Computed values

Within PET-OMat-S (machine-learned potential), Ti2GaP3 (P-6m2) is found to have a formation energy from the elements of -0.67 eV/atom.
ZnCaF4 (P4/mmm, tetragonal) was studied in DFT-LDA, where its formation energy from the elements equals -3.25 eV/atom.
GePbCSn (P-4m2, tetragonal) was studied in GGA-PBE, where its formation energy from the elements equals 0.78 eV/atom.
Ga8CoHo2 (P4/mmm, tetragonal) was studied in GGA-PBE, where its formation energy from the elements equals -0.48 eV/atom.
Within GGA-PBEsol, fcc CrH2 (remark: not the ground state) is found to have a formation energy from the elements of -0.03 eV/atom.
Within GGA-PBEsol, TiCr2Ta2C5 (I4/mmm, tetragonal) is found to have a formation energy from the elements of -0.35 eV/atom.
Within r²SCAN, quartz (SiO2) (P3_221, trigonal) (remark: doubtful: it includes the strain energy of another functional's geometry) is found to have a formation energy from the elements of -3.06 eV/atom. In the lab, it shows a formation enthalpy of -910.94 kJ/mol, or -3.1471 eV/atom (alpha quartz).
Within PBE+D3(BJ), Hg2PI (P3m1, trigonal) is found to have a formation energy from the elements of -0.09 eV/atom.
Within GGA-PBEsol, Pd4Sn3Si (R3) (remark: doubtful: it includes the strain energy of another functional's geometry) is found to have a formation energy from the elements of -0.41 eV/atom.
SnAu3 (P-6m2, hexagonal) was studied in LAK (remark: doubtful: it includes the strain energy of another functional's geometry), where its formation energy from the elements equals 0.28 eV/atom.
Co2Mo (Fd-3m, cubic) was studied in r²SCAN (remark: doubtful), where its formation energy from the elements equals 0.06 eV/atom.
Within DFT-LDA, MoWTaP3 (Cm, monoclinic) (remark: doubtful: it includes the strain energy of another functional's geometry) is found to have a formation energy from the elements of -0.74 eV/atom.
Within GGA-PBE, Sn3Si5C4 (P3m1, trigonal) is found to have a formation energy from the elements of 0.59 eV/atom.
Within SevenNet-0 (machine-learned potential), Ti2Se (P-3m1, trigonal) is found to have a formation energy from the elements of -0.72 eV/atom.
Within PET-OMat-S (machine-learned potential), In3As2Sb (P3m1, trigonal) is found to have a formation energy from the elements of -0.17 eV/atom.
Within r²SCAN, In4Al2B2Sb3As5 (C2) is found to have a formation energy from the elements of -0.11 eV/atom.